DFT results

An Al_Cu^{×} center in hexagonal Cu3Al in P63/mmc (simulation box of 24 atoms) was studied in HSE06, where its DOS near EF (about ±0.4 eV) equals 0.236 states/eV per atom.

Within r2SCAN, a B_N center (3-fold site) in hexagonal W2N3 (ditungsten trinitride) in P63/mmc (site fraction 1/24) is found to have a DOS near EF (about ±0.4 eV) of 0.206 states/eV per atom.

tetragonal Pt4InP in P4/mmm was studied in LAK, where its DOS near EF (about ±0.4 eV) equals 0.305 states/eV per atom.

Within PBEsol, a Mn_i^{×} center in tetragonal MnAu5Cu in P4/mmm (simulation box of 28 atoms) is found to have a DOS near EF (about ±0.4 eV) of 0.370 states/eV per atom, a spin polarization P close to the Fermi level of -26.61 %, a M_tot per cell of 21.62 Bohr magnetons and a largest local spin magnetic moment μ_spin of 4.208 Bohr magnetons.